DFT results

At the r²SCAN level, orthorhombic Pd3CrO6 in Cmmm, #65 shows a number of electrons in occupied 4d states per Pd atom of 8.2, a palladium 4d band centre (filled states only, Fermi level at zero) of -3.80 eV, a number of electrons in occupied 3d states per Cr atom of 4.1, a chromium 3d band centre (filled states only, Fermi level at zero) of -2.64 eV, a number of electrons in occupied 2p states per O atom of 4.9 and an oxygen 2p band centre (filled states only, Fermi level at zero) of -4.88 eV.